1. SiH2(NEt2)2 adsorbed on α-quartz SiO2(0001) with 9.7 geminal silanols per nm², molecular adsorption, coverage 0.70 nm⁻²: r²SCAN+rVV10 (remark: this method missed its lab check) electronic adsorption energy ΔE_ads, exothermic negative -0.80 eV